Simulation summary

## Sr2TcO4 [I4/mmm], (001) surface, 19.2 Å film
r²SCAN results
mean distance to the closest neighbouring atom: 2.149 Å
film thickness measured between the outermost atomic centers: 17.17 Å
closest atom–atom distance: 1.925 Å

## CaCdK₂Sb₂ [P4̄m2, #115], In_Cd, 1 in 4
r2SCAN+D4 results
substitution energy E_sub: 0.6 eV

## NbTa₄Ti₂ [P1̄, #2]
r²SCAN results
electronic density of states near the Fermi level (within about 0.4 eV): 1.316 states/eV per atom

## Mg₂MnSe₃(100) [Imm2, #44], 4.2 Å film
HSE results
remark: not the ground state
largest single-site spin moment (m_max): 4.500 Bohr magnetons

## As₃Ga₆PSb₂ [P1, #1]
r²SCAN results
V/N: 24 A^3/atom

## PdRb₂SSe [Cmc2₁, #36]
HSE results
formation energy from the elements: -1.0 eV atom⁻¹

## FO₄PV [C2/c, #15], Vac_P⁰, 28-atom cell
r²SCAN results
net spin magnetic moment per cell: 1 Bohr magnetons
largest single-site spin moment (m_max): 0.164 Bohr magnetons

## N₂Sn [Pa3̄, #205], V_N⁰, 24-atom cell
r²SCAN results
remark: doubtful
net spin magnetic moment per cell: 0.314 Bohr magnetons
largest single-site spin moment (m_max): 0.060 Bohr magnetons

## MgPb₂Se₃(101̄0) [P3̄m1, #164], 3.6 Å film
r²SCAN results
VBM depth below vacuum: 4.9 eV

## BiC₈Ga₈Ta₁₅ [P3m1, #156]
r²SCAN results
electronic density of states near the Fermi level (within about 0.4 eV): 0.343 states/eV per atom

## MoO₄Sr(100) [Cmcm, #63], 7.6 Å film
TASK results
VBM depth below vacuum: 7.7 eV

## CSnV₂ MAX phase
r²SCAN results
electronic density of states near the Fermi level (within about 0.2 eV): 0.673 states/eV per atom

## LaN₃Zn₃ [P6₃/mmc, #194], Ga_Zn (4-fold site), 1 in 18
mBEEF results
remark: doubtful: it includes the strain energy of another functional's geometry
substitution energy E_sub: 0.4 eV

## CaInZn [Pnma, #62], V_Ca⁰, 24-atom cell
GGA-PBEsol results
electronic density of states near the Fermi level (within about 0.4 eV): 0.456 states/eV per atom

## pseudo-scheelite CsIO₄(001), 14.4 Å film
r²SCAN results
VBM depth below vacuum: 7.6 eV

## CaY3 [P63/mmc], (0001) surface, 11.4 Å film
MGGAC results
electronic density of states near the Fermi level (within about 0.2 eV): 2.446 states/eV per atom